PtAg3 (I4/mmm), point defect Cu_Ag (site 1 of 2), 1 out of 24 | HSE | density of states within about 0.4 eV of the Fermi level: 0.222 states/eV per atom